m-hafnium oxide, Hᵢ-Ca_Hf associate, net magnetization 1 μB (q = -2), 0 μB (q = -3), metastable geometry for q = -2 | DD-r2SCAN + one-dimensional multiphonon theory with HSE06 coupling (remark: one charge is never the lowest (negative U); the pair isn't bound at some charges; depends on where the coupling is taken; such values missed their lab check badly, and real capture can be far faster) | direct multiphonon electron capture cross-section at room temperature, charge state -2: 1.3e-19 cm²
amorphous InGaZnO_x (In/Ga/Zn molar ratio 3/2/1), H atom (neighbours Ga at 1.69 Å (which has 4 O), In at 1.91 Å (5 O); nearest O at 2.51 and 2.60 Å) at an O vacancy with one H 6.8 Å away (charge +1; as H on metal; the missing O was bonded to 2 In, 1 Ga and 1 Zn; the metals nearest to the vacant site are Zn at 1.9 Å, In at 1.9 Å, Ga at 2.3 Å, In at 2.5 Å and In at 3.4 Å) | LAK on r2SCAN geometries (remark: such values missed their lab check, which had only other elements; a learned potential made the glass; includes a lasting rearrangement of the glass) | ²H quadrupole coupling C_Q (eQV_zz/h): 0.071 MHz | EFG tensor asymmetry: 0.14
beta-silicon nitride, Tc_Si, charge -2, spin 1/2, about C1 symmetry, nucleus: Si with 4 N at 1.65 to 1.76 Å, 3.03 Å from the atom with the most spin | HSE06 (remark: the isotropic part lacks core polarization) | ²⁹Si A-tensor principal component of least magnitude: -32.7 MHz | median-magnitude eigenvalue of A(²⁹Si): -33.3 MHz | ²⁹Si A-tensor eigenvalue of greatest magnitude: -37.0 MHz
Mn diffusion along the coincidence interface of Cu(111) with two sheets of 2H-MoS2, coincidence-site match of 19:12 surface cells, θ = 6.6°, MoS₂ strain -0.2%, -0.2% | RPBE+D4 (remark: the same calculation in r2SCAN missed its lab check; an idealized interface) | energy of the segregated solute minus that at its most stable site in bulk Cu: -0.08 eV